First-principles data

Q: What does LAK on r2SCAN geometries give for an O atom (bonded to 2 Ga and 1 Zn; 3.09 Å from the defect) at interstitial H (charge -1; as H on metal; nearest metals Ga at 1.7 Å, Ga at 1.8 Å, Ga at 2.5 Å, In at 2.8 Å and Ga at 3.2 Å) in amorphous InGaZnO4 (cooled at 270 K/ps) (remark: such values missed their lab check; a learned potential made the glass; usually not the lowest form at this charge; includes a lasting rearrangement of the glass)?
A: The NQCC C_Q for ¹⁷O is 5.28 MHz.